[PBE+D3(BJ)] Cu2Sb (space group P4/nmm), (001) surface, 18.4 Å film: work function = 4.3 eV